Calculated properties

GeSi7 in P3m1, neutral Xe interstitial, 32-atom cell
functional: r2SCAN
calculated gap between filled and empty levels: 0.051 eV

Ti3Al in P63/mmc, Mn substituting for Ti, 1 in 18
functional: revPBE
remark: doubtful: the moment doesn't fit the electron count, so bands are partly filled on this k-mesh
net spin moment of the cell: 2.131 μB
largest spin moment on one atom: 2.414 μB

InGaN$_2$ in R3m, no. 160
functional: PBEsol
lattice constant a: 3.350 Å
lattice constant c: 16.55 Å
density: 6.586 g/cm³
mean distance to the nearest neighbour: 1.993 Å
mean distance from Ga to its 4 nearest neighbours: 1.998 Å

Lu$_4$S$_5$O in C2, no. 5, As dopant on a S site (site 3 of 3), 20% As
functional: PBEsol
net spin moment of the cell: 0.928 μB
largest spin moment on one atom: 0.327 μB

PbGeBr$_2$I$_2$ in P2/m, no. 10, 2D slab, 1 layer
functional: HSE03
calculated band gap: 2.7 eV

Rb$_2$Ca$_2$AsSb in P4mm, no. 99, Sr dopant on a Rb site (next to 4 As, 4 Ca, 4 Rb and 2 Sb), under +1.5% of biaxial strain in the (001) plane, 1 in 8
functional: PBEsol
substitution energy: 0.6 eV

In$_2$SeS in P6$_3$mc, no. 186, 2D slab, 2 layers
functional: r2SCAN
calculated band gap: 1.6 eV

In$_2$GaAs$_2$Sb in Cm, no. 8, neutral vacant Ga site, 30-atom cell
functional: PBE
mean outward shift of the defect site's first shell of neighbours: -0.349 Å
largest shift of a host atom: 0.408 Å

Al2GaInO6 in Cm
functional: PBE
volume: 11 Å³ per atom

(11$\bar{2}$0)-oriented Ga$_2$AlP$_2$As surface in P3m1, no. 156, 3.9 Å film
functional: PBEsol
mean distance to the nearest neighbour: 2.311 Å
distance between the film's outermost nuclei: 2.633 Å
shortest distance between two atoms: 2.281 Å

(110)-oriented chalcopyrite ZnSnAs$_2$ surface in I$\bar{4}$2d, no. 122, 4.1 Å film
functional: HSE06
electron affinity: 4.0 eV

Pb3ZrSn2O9 in Amm2
functional: PBEsol
formation energy: -1.8 eV per atom

Bi2Te3 in R-3m, sheet, 1 layer
functional: MACE-MPA-0+D3(BJ) (machine-learned potential)
formation energy: -0.2 eV per atom

(11$\bar{2}$0)-oriented hcp Ag surface in P6$_3$/mmc, no. 194, 8.6 Å film
functional: PBEsol
density of states within about 0.2 eV of the Fermi level: 0.269 states/eV per atom

ZrTiSi2, (100) film, about 10 Å thick (on the ordered crystal's own axes), with Ta for the outermost Zr
functional: r2SCAN
work function: 4.1 eV

LaOH in P4/nmm, no. 129, N dopant on an O site, 12.5% N
functional: PBE
lattice constant a: 8.122 Å
lattice constant c: 5.701 Å
mean distance from the doped site to its 4 nearest neighbours: 2.461 Å
change in volume per atom: 0.686 %